Computed values

| crystal | space group | system | functional | remark | result |
|---|---|---|---|---|---|
| V2MoFe | P4/mmm | neutral Mo vacancy, 32-atom cell | HSE12 | doubtful: the average over energy may be far from the value at the Fermi level itself, and can even change the other way | DOS within ~0.4 eV of EF 0.317 states/eV per atom |
| monoclinic Sn₃Sb₄ | C2/m | Bi_Sn defect (site 1 of 3), 1 out of 18 | PBEsol | - | DOS within ~0.4 eV of EF 0.432 states/eV per atom |
| B2 PdCu | Pm-3m | Al substituting for Cu, 1 in 16 | HSE06 | - | DOS within ~0.4 eV of EF 0.220 states/eV per atom |
| monoclinic Sc₆O₅ | C2/m | - | OFR2 | - | DOS within ~0.4 eV of EF 0.480 states/eV per atom |
| rhombohedral V₂Mo₂Al₃ | R-3m | - | HSE06 | - | DOS within ~0.4 eV of EF 0.477 states/eV per atom |
| monoclinic Pd₆SnBi₂ | Cm | Al_Sn defect, 1 out of 4 | HSE06 | - | DOS within ~0.4 eV of EF 0.276 states/eV per atom |
| monoclinic Pb₆S₅ | C2/m | - | HSE03 | - | DOS within ~0.4 eV of EF 0.151 states/eV per atom |
| Ba2Pd4ZnAs3 | P-4m2 | neutral As-on-Pd antisite (site 1 of 3), 30-atom cell | OFR2 | - | DOS within ~0.4 eV of EF 0.461 states/eV per atom |
| orthorhombic MnFe₆CoB₄ | Cmm2 | Co_Fe (q = 0) defect (next to 4 B, 1 Co, 7 Fe and 3 Mn), supercell of 36 atoms | r2SCAN | - | DOS within ~0.4 eV of EF 0.480 states/eV per atom; spin polarization around the Fermi energy -38.40 %; total spin magnetic moment of the cell 53.92 μB; maximum local spin moment 2.855 μB |
| tetragonal Sc₃NiAu₂ | P4/mmm | Pt_Au defect, 1 out of 8 | r²SCAN+SOC | - | DOS within ~0.4 eV of EF 0.654 states/eV per atom |
| WPd6Zn | P4/mmm | neutral Zn vacancy, 32-atom cell | r2SCAN | - | DOS within ~0.4 eV of EF 0.468 states/eV per atom |
| W2RhCo | I4/mmm | Al substituting for Co, 1 in 8 | r2SCAN | - | DOS within ~0.4 eV of EF 0.580 states/eV per atom |
| trigonal Hf₂TaSnS₈ | P3m1 | Sb_Hf defect (site 2 of 2), 1 out of 8 | rVV10 | - | DOS within ~0.4 eV of EF 0.221 states/eV per atom |
| trigonal Co₇Pd₂Ni | P3m1 | Cu_Co defect (site 4 of 7), dopant: Cu, 14.3% | optPBE-vdW | - | DOS within ~0.4 eV of EF 1.034 states/eV per atom; spin polarization around the Fermi energy -63.92 %; total spin magnetic moment of the cell 11.23 μB; maximum local spin moment 1.792 μB |
| monoclinic Au₇Ag₅ | C2/m | - | LDA | - | DOS within ~0.4 eV of EF 0.262 states/eV per atom |
| monoclinic SrCu₁₂ | C2/m | Srᵢ (q = 0) defect, supercell of 26 atoms | BEEF-vdW | - | DOS within ~0.4 eV of EF 0.333 states/eV per atom |
| Co2Ni2IrAl5 | C2/m | - | HSE06 | - | DOS within ~0.4 eV of EF 0.272 states/eV per atom; mixing energy relative to Co₂Ni₃Al₅ and Co₂Ir₃Al₅ in the C2/m structure -1.421 meV atom⁻¹ |
| cubic VW | Pm-3m | Mo_V defect, 1 out of 16 | HSE06 | - | DOS within ~0.4 eV of EF 0.686 states/eV per atom |
| TaMn2Ge | P4/mmm | Ga substituting for Ge, 12.5% Ga | PBEsol | - | DOS within ~0.4 eV of EF 0.796 states/eV per atom; spin polarization around the Fermi energy -52.09 %; total spin magnetic moment of the cell 8.608 μB; maximum local spin moment 0.642 μB |
| monoclinic Ta₁₁Mo₅ | Pm | Mo_Ta (q = 0) defect (site 2 of 8), supercell of 32 atoms | r2SCAN | - | DOS within ~0.4 eV of EF 0.947 states/eV per atom |
| MgLa2CoC | P4/mmm | neutral Co vacancy, 30-atom cell | HSE06 | - | DOS within ~0.4 eV of EF 0.545 states/eV per atom |
| tetragonal NbPt₁₂Zn₃ | P4/mmm | Co_Pt defect (site 2 of 5), 1 out of 24 | PBEsol | - | DOS within ~0.4 eV of EF 0.716 states/eV per atom; spin polarization around the Fermi energy -8.14 %; total spin magnetic moment of the cell 2.317 μB; maximum local spin moment 1.780 μB |
| Ni3InSnSe2 | R-3m | - | GAM | - | DOS within ~0.4 eV of EF 0.551 states/eV per atom |
| tetragonal SrRhNiGa₂ | I-4m2 | Sr_Rh (q = 0) defect, supercell of 25 atoms | r2SCAN | - | DOS within ~0.4 eV of EF 0.528 states/eV per atom |